With GGA-PBEsol, we obtain for orthorhombic ordered SrLaSb<sub>0.75</sub>As<sub>0.25</sub> (Amm2) a heat of formation of -0.9 eV/atom.

Calculations on rhombohedral LiSc<sub>2</sub>NbO<sub>6</sub> (R3) with MS2 (remark: doubtful: it includes the strain energy of another functional's geometry) yield a heat of formation of -3.1 eV/atom.

Calculations on trigonal Hg<sub>2</sub>CdTe<sub>3</sub> (P-3m1) with BEEF-vdW yield a heat of formation of 0.0 eV/atom.

Calculations on cubic InCr<sub>4</sub>NiSe<sub>8</sub> (F-43m) with optB88-vdW (remark: doubtful: it includes the strain energy of another functional's geometry) yield a heat of formation of -0.5 eV/atom.

Calculations on rhombohedral In<sub>2</sub>Al<sub>5</sub>As<sub>6</sub>Sb (R3m) with WC (remark: doubtful: it includes the strain energy of another functional's geometry) yield a heat of formation of -0.3 eV/atom.

With vdW-DF-cx, we obtain for cubic Cr<sub>6</sub>AlP (Pm-3) a heat of formation of -0.2 eV/atom.

Calculations on Ca2MgHgAs4 (I-4m2) with PET-MAD-S 1.6 (machine-learned potential) yield a heat of formation of -0.7 eV/atom.

With GGA-PBEsol, we obtain for rhombohedral Sn<sub>3</sub>CuAg<sub>2</sub> (R-3c) a heat of formation of 0.0 eV/atom.

Calculations on potassium hexafluorobismuthate (R-3, #148) with GGA-PBEsol yield a heat of formation of -2.2 eV/atom.

With OFR2, we obtain for orthorhombic V<sub>2</sub>NiAl<sub>2</sub>B<sub>2</sub> (Cmmm) (remark: doubtful: it includes the strain energy of another functional's geometry) a heat of formation of -0.6 eV/atom.

With r²SCAN, we obtain for SrPb2As2 (P-3m1) a heat of formation of -0.5 eV/atom.

Calculations on Al8P5As3 (Amm2) (Amm2 order with 38% unlike pairs) with LDA (remark: doubtful: it includes the strain energy of another functional's geometry) yield a heat of formation of -0.5 eV/atom.